* Al on Hf's site in a stack of monoclinic HfO2(010) between Mo(110) electrodes, 5.5 Å from the electrode's outer plane at interface 1, in the monoclinic HfO2, at a site bonded to 7 O, 9.4×10¹³ per cm²: r2SCAN (remark: one site in one model; another charge is nearly as low) electron transfer to the electrode from the defect (QTAIM/Bader), number of electrons -0.17, aluminum Bader charge 2.60 e, d_min of the Al atom (bond to O) 1.850 Å
* C_O substitution in the TiN(001)/amorphous HfO2/TiN(001) sandwich, 2.3 Å from the electrode's outer plane at interface 1, at a site bonded to 2 Hf + 1 Ti, 8.6×10¹³ per cm²: PBEsol (remark: one site in one model; includes another atom's leaving its site) electron transfer to the electrode from the defect (QTAIM/Bader), number of electrons -0.73, carbon Bader charge -1.74 e